wurtzite-structure ZnO with 50% of its cation sites occupied by Mg ((0001) layer biaxially strained by +1%, one Zn24Mg24O48 quasirandom cell, no configurational averaging) was studied in DFT (PBEsol) (remark: the same calculation in r2SCAN+rVV10 missed its lab check), where its ion-clamped dielectric constant perpendicular to c equals 3.77 and its optical dielectric constant along the c-axis equals 3.86.

The reaction O-[C3H9Si]* + MoCp2H2 → O-MoH(C5H5)2* + [C3H9Si]H (MoCp2H2 = bis(cyclopentadienyl)dihydridomolybdenum) at a full inhibitor layer of (dimethylamino)trimethylsilane (bound by SiMe3(NMe2) + H* → SiC3H9* + C2H7N; 2.8 per nm²) on OH-terminated amorphous SiO2 (4.1 OH nm⁻²) (surface cell area 1.45 nm²) was studied in r²SCAN+rVV10 (remark: not checked against measurements; one patch of a glass that a learned potential made; the slab has a lower form), where its E(adsorbed products) − E(separated reactants) equals 1.34 eV and its ΔE_rxn (separated reactants → separated products) equals 0.79 eV.

Within DFT (r2SCAN), O on Ge's site in diamond-cubic Ge (space group Fd-3m) (at the measured lattice, charge -2, atom: Ge with 4 Ge at 2.48 to 3.19 Å and 1 O at 3.01 Å, 2.0 Å from the defect) is found to have a ground-state Bader charge of Ge of 0.08 e and a Bader charge difference Δq of Ge (defective minus pristine crystal) of 0.08 e.

Within ωB97M-V/SMD//B3LYP-D4, the fourth transition state in the aqueous cleavage of the Si-N bond of Si(OH)3-NHBH2 (a cluster model of SiBN) by HF with H3O⁺ (3 further explicit waters, etchant at 1 mol/L, its parts already together, associative path; at this point: Si-N breaks) is found to have a Wiberg bond index of the Si–N bond to the leaving group of 0.20, a q_IAO(central Si) of 1.96 e and an IAO atomic charge on the departing N atom of -0.81 e.